Calculated properties

Hf3ZrNi2Ge2Si2 (Cm); r²SCAN; density of states within about 0.4 eV of the Fermi energy: 0.468 states/eV per atom; mixing enthalpy with respect to C2/m Hf₂NiGeSi and C2/m Zr₂NiGeSi: 5.409 meV per atom
InAl3N2P2 (P3m1); GGA-PBEsol; density of states within about 0.4 eV of the Fermi energy: 0.116 states/eV per atom
Sc₂Pt₉Zn (No. 123), neutral V_Pt (site 2 of 4), 24-atom host supercell; HISS; density of states within about 0.4 eV of the Fermi energy: 0.489 states/eV per atom
MnCo₂Ga₄ (No. 123), neutral V_Ga, 28-atom host supercell; GGA-PBEsol; density of states within about 0.4 eV of the Fermi energy: 0.599 states/eV per atom; spin polarization around the Fermi energy: -2.50 %; net spin magnetisation per cell: 0.979 μ_B; maximum atom-resolved spin moment: 2.488 μ_B
zeta′-Au₅Sn, Mn_Au (next to 9 Au and 3 Sn), 1 of 20 replaced; r²SCAN (remark: doubtful); density of states within about 0.4 eV of the Fermi energy: 0.265 states/eV per atom; net spin magnetisation per cell: 4.864 μ_B
NbTi₂Si₂C₅ (No. 156); GGA-PBEsol; density of states within about 0.4 eV of the Fermi energy: 0.312 states/eV per atom
Ti₅Ni₄P₄ (No. 2), Pt_Ni, 1 of 8 replaced; GGA-PBEsol (remark: doubtful: it relaxed to a cell whose proportions differ from the given one's by over 8%); density of states within about 0.4 eV of the Fermi energy: 0.666 states/eV per atom
cubic perovskite BaMoO₃, Te_Mo, 25% Te doping; HSE06 (remark: doubtful: the cell's symmetry or starting geometry may have kept it from a lower structure); density of states within about 0.4 eV of the Fermi energy: 0.131 states/eV per atom